formula & system & method & result \\
\hline
w-AlN:Y with Y at 8.33% of cation sites & uniform switching path through layered-hexagonal, (0001) film, ε$_{biax}$ = +2%, one quasirandom Al$_{44}$Y$_{4}$N$_{48}$ cell & r²SCAN & spontaneous polarization (half the charge switched along c) 117.0 μC/cm² \\
w-BeO:Mg with Mg at 4.17% of cation sites & fully relaxed, one Be$_{46}$Mg$_{2}$O$_{48}$ SQS, uniform switching through the layered hexagonal (P6_3/mmc) structure & r2SCAN+rVV10 & spontaneous polarization (half the charge switched along c) 121.6 μC/cm²; mean travel of the anions relative to the cations 1.070 Å; effective charge of an anion over its travel -1.98 e \\
wurtzite BeO with Zn on 4.17% of the cation sites & stress-free, one quasi-random Be46Zn2O48 cell, uniform polarization reversal through the layered hexagonal structure & GGA-PBEsol & spontaneous polarization (half the charge switched along c) 121.8 μC/cm² \\
Al$_{0.75}$Sc$_{0.25}$N (wurtzite), O content 6.25% of anion sites, compensating cation vacancies 2.08% of cation sites & uniform switching path through layered-hexagonal, (0001) film, ε$_{biax}$ = 0%, one quasirandom Al$_{35}$Sc$_{12}$N$_{45}$O$_{3}$ cell & GGA-PBEsol & spontaneous polarization (half the charge switched along c) 111.5 μC/cm² \\
wurtzite AlN co-doped with B (12.5% of cation sites) and Gd (12.5% of cation sites) & fully relaxed, one Al$_{36}$B$_{6}$Gd$_{6}$N$_{48}$ SQS, uniform switching through the layered hexagonal (P6_3/mmc) structure & r2SCAN+rVV10 & spontaneous polarization (half the charge switched along c) 130.9 μC/cm²; mean travel of the anions relative to the cations 1.197 Å; effective charge of an anion over its travel -2.97 e \\